Calculated properties

When Tc2PaLu [Fm-3m] is calculated with DFT-PBEsol, the energy of formation is -0.19 eV per atom.

When TeO2 [P-421m] is calculated with DFT-PBEsol, the electron mass in the lightest direction is 0.58 mₑ, the electron mass in the heaviest direction is 1.91 mₑ, the density-of-states mass of the electrons is 2.01 mₑ, the electrons' distance to the next band at their edge is 0.00 eV, the electrons' least distance to the next band, among the states near their edge is 0.00 eV and the hole mass in the lightest direction is 0.76 mₑ.